{"compound": "Zr-doped anatase TiO2 (I41/amd) with 1.56% of the Ti sites substituted (4.6×10²⁰ cm⁻³)", "system": "periodically doped with neutral impurities, r2SCAN cell parameters from before doping, excluding SOC", "method": "LAK on r²SCAN geometries", "remark": "not checked against measurements", "VBM energy of the doped crystal relative to the pristine VBM, after alignment at the host cores [eV]": -0.006, "unfolded spectral weight of the valence band maximum [%]": 99, "Zr share of the VB edge [%]": 0.1, "CBM energy of the doped crystal relative to the pristine CBM, after alignment at the host cores [eV]": 0.011, "spectral weight PKm(k) of the conduction band edge state [%]": 99, "Zr character of the CBM [%]": 0.3}
{"compound": "hexagonal 2H-MoS2 (P63/mmc) with S sites 1.56% occupied by Cl (5.8×10²⁰ dopants/cm³)", "system": "bulk layered crystal, periodic neutral dopants, undoped r2SCAN+rVV10 lattice, site symmetry m, no SOC", "method": "TASK on r²SCAN+rVV10 geometries", "remark": "not checked against measurements; another form is close in energy, and other methods may prefer it", "VBM energy of the doped crystal relative to the pristine VBM, after alignment at the host cores [eV]": -0.012, "unfolded spectral weight of the valence band maximum [%]": 99, "Cl share of the VB edge [%]": 0.2, "spin splitting at the top of the valence band (E_minority − E_majority) [eV]": 0.019, "CBM energy of the doped crystal relative to the pristine CBM, after alignment at the host cores [eV]": -0.011, "spectral weight PKm(k) of the conduction band edge state [%]": 76}
{"compound": "SiGe:Se (F-43m, [Se] = 1.5×10²¹ cm⁻³, 6.25% of the Si sublattice)", "system": "periodically doped ordered alloy, neutral dopants in the -43m-symmetric configuration, cell held at the pristine r2SCAN size and shape, no spin-orbit interaction", "method": "LAK on r²SCAN geometries", "remark": "not checked against measurements; its carriers are neither clearly free nor bound", "VBM energy of the doped crystal relative to the pristine VBM, after alignment at the host cores [eV]": -0.184, "unfolded spectral weight of the valence band maximum [%]": 94, "Se share of the VB edge [%]": 3.8}
{"compound": "SiGe:Be (F-43m, [Be] = 1.5×10²¹ cm⁻³, 6.25% of the Si sublattice)", "system": "neutral dopants arranged periodically in an ordered alloy, fixed undoped r2SCAN cell, without spin-orbit interaction", "method": "LAK on r²SCAN geometries", "remark": "not checked against measurements", "VBM energy of the doped crystal relative to the pristine VBM, after alignment at the host cores [eV]": 0.315, "unfolded spectral weight of the valence band maximum [%]": 93, "Be share of the VB edge [%]": 5.0, "CBM energy of the doped crystal relative to the pristine CBM, after alignment at the host cores [eV]": 0.182, "spectral weight PKm(k) of the conduction band edge state [%]": 98, "Be character of the CBM [%]": 1.0}
{"compound": "F-43m GaP containing 3.9×10²⁰ cm⁻³ of C_P defects (1.56% of P sites)", "system": "periodically doped with neutral impurities, r2SCAN cell parameters from before doping, excluding SOC", "method": "LAK on r²SCAN geometries", "remark": "not checked against measurements", "VBM energy of the doped crystal relative to the pristine VBM, after alignment at the host cores [eV]": 0.030, "unfolded spectral weight of the valence band maximum [%]": 99, "C share of the VB edge [%]": 1.5, "CBM energy of the doped crystal relative to the pristine CBM, after alignment at the host cores [eV]": 0.027, "spectral weight PKm(k) of the conduction band edge state [%]": 99, "C character of the CBM [%]": 0.2}
{"compound": "F-43m AlAs containing 6.8×10²⁰ cm⁻³ of Sn_Al defects (3.12% of Al sites)", "system": "periodically doped with neutral impurities, r2SCAN cell parameters from before doping, excluding SOC", "method": "TASK on r²SCAN geometries", "remark": "not checked against measurements; dopant states pin the Fermi level, so the carrier count is an estimate", "VBM energy of the doped crystal relative to the pristine VBM, after alignment at the host cores [eV]": -0.017, "unfolded spectral weight of the valence band maximum [%]": 99, "Sn share of the VB edge [%]": 1.2, "spin splitting at the top of the valence band (E_minority − E_majority) [eV]": 0.014, "CBM energy of the doped crystal relative to the pristine CBM, after alignment at the host cores [eV]": -0.046, "spectral weight PKm(k) of the conduction band edge state [%]": 99}
{"compound": "In2O3 (Ia-3) doped with molybdenum to 4.8×10²⁰ cm⁻³ (1.56% of the indium sites)", "system": "neutral dopant in a periodic supercell, site coordinated by 6 O, undoped r2SCAN lattice parameters, site symmetry -3, without SOC", "method": "TASK on r²SCAN geometries", "remark": "not checked against measurements; another form is close in energy, and other methods may prefer it; dopant states pin the Fermi level, so the carrier count is an estimate", "VBM energy of the doped crystal relative to the pristine VBM, after alignment at the host cores [eV]": -0.010, "unfolded spectral weight of the valence band maximum [%]": 96, "Mo share of the VB edge [%]": 0.2, "spin splitting at the top of the valence band (E_minority − E_majority) [eV]": 0.005, "CBM energy of the doped crystal relative to the pristine CBM, after alignment at the host cores [eV]": 0.064, "spectral weight PKm(k) of the conduction band edge state [%]": 68}
{"compound": "ZnTe:As (F-43m, [As] = 1.1×10²¹ cm⁻³, 6.25% of the Te sublattice)", "system": "neutral dopants in a periodic supercell, lattice constants fixed at the undoped r2SCAN+rVV10 values, without SOC", "method": "LAK on r²SCAN geometries", "remark": "not checked against measurements", "VBM energy of the doped crystal relative to the pristine VBM, after alignment at the host cores [eV]": 0.121, "unfolded spectral weight of the valence band maximum [%]": 96, "As share of the VB edge [%]": 6.8, "CBM energy of the doped crystal relative to the pristine CBM, after alignment at the host cores [eV]": 0.021, "spectral weight PKm(k) of the conduction band edge state [%]": 99, "As character of the CBM [%]": 3.3}
{"compound": "3C-SiC crystal (F-43m) with 3.0×10²¹ lead atoms per cubic centimeter incorporated on 6.25% of its silicon sites", "system": "periodically doped with neutral impurities, r2SCAN cell parameters from before doping, excluding SOC", "method": "LAK on r²SCAN geometries", "remark": "not checked against measurements", "VBM energy of the doped crystal relative to the pristine VBM, after alignment at the host cores [eV]": 0.085, "unfolded spectral weight of the valence band maximum [%]": 79, "Pb share of the VB edge [%]": 7.2, "CBM energy of the doped crystal relative to the pristine CBM, after alignment at the host cores [eV]": 0.097, "spectral weight PKm(k) of the conduction band edge state [%]": 92, "Pb character of the CBM [%]": 6.1}
{"compound": "Cl-doped 2H-MoS2 (P63/mmc, 6.25% of S sites substituted, 2.3×10²¹ cm⁻³)", "system": "bulk, neutral dopants in a periodic supercell, pristine r2SCAN+rVV10 lattice constants, 3m site symmetry, SOC neglected", "method": "r²SCAN on r²SCAN+rVV10 geometries", "remark": "not checked against measurements; another form is close in energy, and other methods may prefer it; its carriers are neither clearly free nor bound", "VBM energy of the doped crystal relative to the pristine VBM, after alignment at the host cores [eV]": -0.057, "unfolded spectral weight of the valence band maximum [%]": 97, "Cl share of the VB edge [%]": 0.5, "spin splitting at the top of the valence band (E_minority − E_majority) [eV]": 0.046, "CBM energy of the doped crystal relative to the pristine CBM, after alignment at the host cores [eV]": -0.144, "spectral weight PKm(k) of the conduction band edge state [%]": 87}
{"compound": "F-43m CdTe containing 2.3×10²⁰ cm⁻³ of In_Cd defects (1.56% of Cd sites)", "system": "neutral dopants in a periodic supercell, lattice constants fixed at the undoped r2SCAN+rVV10 values, without SOC", "method": "r²SCAN", "remark": "not checked against measurements", "VBM energy of the doped crystal relative to the pristine VBM, after alignment at the host cores [eV]": -0.014, "unfolded spectral weight of the valence band maximum [%]": 99, "In share of the VB edge [%]": 0.1, "CBM energy of the doped crystal relative to the pristine CBM, after alignment at the host cores [eV]": -0.078, "spectral weight PKm(k) of the conduction band edge state [%]": 92, "In character of the CBM [%]": 6.7}
{"compound": "GaSb (F-43m) with C on 1.56% of the Ga sites (2.7×10²⁰ cm⁻³)", "system": "periodic array of neutral dopants, at the undoped r2SCAN+rVV10 lattice, no spin-orbit coupling", "method": "TASK on r²SCAN geometries", "remark": "not checked against measurements", "VBM energy of the doped crystal relative to the pristine VBM, after alignment at the host cores [eV]": -0.018, "unfolded spectral weight of the valence band maximum [%]": 98, "C share of the VB edge [%]": 0.3}
{"compound": "hexagonal 2H-WSe2 (P63/mmc) with Se sites 2.08% occupied by Br (6.7×10²⁰ dopants/cm³)", "system": "layered crystal in bulk form, neutral dopant superlattice, r2SCAN+rVV10 cell parameters of the undoped host, SOC excluded", "method": "r²SCAN on r²SCAN+rVV10 geometries", "remark": "not checked against measurements", "VBM energy of the doped crystal relative to the pristine VBM, after alignment at the host cores [eV]": -0.027, "unfolded spectral weight of the valence band maximum [%]": 99, "Br share of the VB edge [%]": 0.2, "CBM energy of the doped crystal relative to the pristine CBM, after alignment at the host cores [eV]": -0.073, "spectral weight PKm(k) of the conduction band edge state [%]": 95, "Br character of the CBM [%]": 1.8}
{"compound": "zinc-doped Si3Ge (P-4m2) containing 7.5×10²⁰ cm⁻³ of substitutional Zn_Ge (6.25% of that sublattice)", "system": "neutral dopants arranged periodically in an ordered alloy, fixed undoped r2SCAN cell, without spin-orbit interaction", "method": "HSE06 on r²SCAN geometries", "remark": "not checked against measurements", "VBM energy of the doped crystal relative to the pristine VBM, after alignment at the host cores [eV]": 0.327, "unfolded spectral weight of the valence band maximum [%]": 83, "Zn share of the VB edge [%]": 6.8, "CBM energy of the doped crystal relative to the pristine CBM, after alignment at the host cores [eV]": 0.100, "spectral weight PKm(k) of the conduction band edge state [%]": 96, "Zn character of the CBM [%]": 1.7}
{"compound": "GaAs:Tl (F-43m, [Tl] = 1.4×10²¹ cm⁻³, 6.25% of the Ga sublattice)", "system": "periodically doped with neutral impurities, r2SCAN cell parameters from before doping, excluding SOC", "method": "TASK on r²SCAN geometries", "remark": "not checked against measurements", "VBM energy of the doped crystal relative to the pristine VBM, after alignment at the host cores [eV]": 0.072, "unfolded spectral weight of the valence band maximum [%]": 96, "Tl share of the VB edge [%]": 2.8, "CBM energy of the doped crystal relative to the pristine CBM, after alignment at the host cores [eV]": -0.035, "spectral weight PKm(k) of the conduction band edge state [%]": 99, "Tl character of the CBM [%]": 5.9}
{"compound": "BP:Si (F-43m, [Si] = 1.3×10²¹ cm⁻³, 3.12% of the B sublattice)", "system": "periodically doped with neutral impurities, r2SCAN cell parameters from before doping, excluding SOC", "method": "HSE06 on r²SCAN geometries", "remark": "not checked against measurements", "VBM energy of the doped crystal relative to the pristine VBM, after alignment at the host cores [eV]": -0.044, "unfolded spectral weight of the valence band maximum [%]": 99, "Si share of the VB edge [%]": 1.2, "CBM energy of the doped crystal relative to the pristine CBM, after alignment at the host cores [eV]": -0.143, "spectral weight PKm(k) of the conduction band edge state [%]": 99, "Si character of the CBM [%]": 3.5}
{"compound": "InAs (F-43m) with Ca on 6.25% of the In sites (1.1×10²¹ cm⁻³)", "system": "periodic array of neutral dopants, at the undoped r2SCAN+rVV10 lattice, no spin-orbit coupling", "method": "LAK on r²SCAN geometries", "remark": "not checked against measurements", "VBM energy of the doped crystal relative to the pristine VBM, after alignment at the host cores [eV]": 0.022, "unfolded spectral weight of the valence band maximum [%]": 95, "Ca share of the VB edge [%]": 2.9, "CBM energy of the doped crystal relative to the pristine CBM, after alignment at the host cores [eV]": 0.237, "spectral weight PKm(k) of the conduction band edge state [%]": 88, "Ca character of the CBM [%]": 0.4}
{"compound": "lead-doped Si3Ge (P-4m2) containing 7.5×10²⁰ cm⁻³ of substitutional Pb_Ge (6.25% of that sublattice)", "system": "neutral dopants arranged periodically in an ordered alloy, fixed undoped r2SCAN cell, without spin-orbit interaction", "method": "LAK on r²SCAN geometries", "remark": "not checked against measurements", "VBM energy of the doped crystal relative to the pristine VBM, after alignment at the host cores [eV]": 0.056, "unfolded spectral weight of the valence band maximum [%]": 97, "Pb share of the VB edge [%]": 4.2, "CBM energy of the doped crystal relative to the pristine CBM, after alignment at the host cores [eV]": -0.054, "spectral weight PKm(k) of the conduction band edge state [%]": 96, "Pb character of the CBM [%]": 5.3}
{"compound": "F-43m CdTe containing 9.0×10²⁰ cm⁻³ of Sb_Te defects (6.25% of Te sites)", "system": "neutral dopants in a periodic supercell, lattice constants fixed at the undoped r2SCAN+rVV10 values, without SOC", "method": "HSE06 on r²SCAN geometries", "remark": "not checked against measurements", "VBM energy of the doped crystal relative to the pristine VBM, after alignment at the host cores [eV]": 0.237, "unfolded spectral weight of the valence band maximum [%]": 85, "Sb share of the VB edge [%]": 18, "CBM energy of the doped crystal relative to the pristine CBM, after alignment at the host cores [eV]": 0.097, "spectral weight PKm(k) of the conduction band edge state [%]": 99, "Sb character of the CBM [%]": 3.3}
{"compound": "ZnO:Tl (P63mc, [Tl] = 1.2×10²¹ cm⁻³, 2.78% of Zn sites)", "system": "periodically doped with neutral impurities, r2SCAN cell parameters from before doping, excluding SOC", "method": "r²SCAN", "remark": "not checked against measurements; its carriers are neither clearly free nor bound", "VBM energy of the doped crystal relative to the pristine VBM, after alignment at the host cores [eV]": 0.000, "unfolded spectral weight of the valence band maximum [%]": 95, "Tl share of the VB edge [%]": 0.2, "spin splitting at the top of the valence band (E_minority − E_majority) [eV]": 0.008}
{"compound": "wz-CdS (P6_3mc) with In substituting on 6.25% of the Cd sites, 1.2×10²¹ cm⁻³", "system": "neutral dopants in a periodic supercell, lattice constants fixed at the undoped r2SCAN+rVV10 values, without SOC", "method": "r²SCAN", "remark": "not checked against measurements", "VBM energy of the doped crystal relative to the pristine VBM, after alignment at the host cores [eV]": -0.047, "unfolded spectral weight of the valence band maximum [%]": 92, "In share of the VB edge [%]": 0.2, "CBM energy of the doped crystal relative to the pristine CBM, after alignment at the host cores [eV]": -0.226, "spectral weight PKm(k) of the conduction band edge state [%]": 91, "In character of the CBM [%]": 15}
{"compound": "hexagonal 2H-MoTe2 (P63/mmc) with Mo sites 4.17% occupied by Ta (5.4×10²⁰ dopants/cm³)", "system": "layered crystal in bulk form, neutral dopant superlattice, r2SCAN+rVV10 cell parameters of the undoped host, SOC excluded", "method": "LAK on r²SCAN+rVV10 geometries", "remark": "not checked against measurements", "VBM energy of the doped crystal relative to the pristine VBM, after alignment at the host cores [eV]": 0.045, "unfolded spectral weight of the valence band maximum [%]": 96, "Ta share of the VB edge [%]": 2.5, "CBM energy of the doped crystal relative to the pristine CBM, after alignment at the host cores [eV]": 0.026, "spectral weight PKm(k) of the conduction band edge state [%]": 97, "Ta character of the CBM [%]": 0.7}
{"compound": "AlN:Ga (P63mc, [Ga] = 1.3×10²¹ cm⁻³, 2.78% of Al sites)", "system": "periodically doped with neutral impurities, r2SCAN cell parameters from before doping, excluding SOC", "method": "r²SCAN", "remark": "not checked against measurements", "VBM energy of the doped crystal relative to the pristine VBM, after alignment at the host cores [eV]": 0.014, "unfolded spectral weight of the valence band maximum [%]": 99, "Ga share of the VB edge [%]": 1.1, "CBM energy of the doped crystal relative to the pristine CBM, after alignment at the host cores [eV]": -0.064, "spectral weight PKm(k) of the conduction band edge state [%]": 99, "Ga character of the CBM [%]": 3.5}
{"compound": "F-43m CdTe containing 9.0×10²⁰ cm⁻³ of N_Te defects (6.25% of Te sites)", "system": "neutral dopants in a periodic supercell, lattice constants fixed at the undoped r2SCAN+rVV10 values, without SOC", "method": "HSE06 on r²SCAN geometries", "remark": "not checked against measurements", "VBM energy of the doped crystal relative to the pristine VBM, after alignment at the host cores [eV]": 0.022, "unfolded spectral weight of the valence band maximum [%]": 92, "N share of the VB edge [%]": 3.5, "CBM energy of the doped crystal relative to the pristine CBM, after alignment at the host cores [eV]": -0.334, "spectral weight PKm(k) of the conduction band edge state [%]": 88, "N character of the CBM [%]": 4.2}
{"compound": "hexagonal SiC (4H, P6₃mc) containing 3.8×10²⁰ Bi atoms/cm³ in place of 0.781% of the Si atoms", "system": "neutral impurity under periodic boundary conditions, cubic-like (k) site surrounded by 4 C, site-symmetry group 3m, cell held at the undoped r2SCAN lattice, without spin-orbit coupling", "method": "r²SCAN", "remark": "not checked against measurements; another form is close in energy, and other methods may prefer it", "VBM energy of the doped crystal relative to the pristine VBM, after alignment at the host cores [eV]": -0.007, "unfolded spectral weight of the valence band maximum [%]": 98, "Bi share of the VB edge [%]": 0.4, "spin splitting at the top of the valence band (E_minority − E_majority) [eV]": 0.006, "CBM energy of the doped crystal relative to the pristine CBM, after alignment at the host cores [eV]": -0.008, "spectral weight PKm(k) of the conduction band edge state [%]": 82}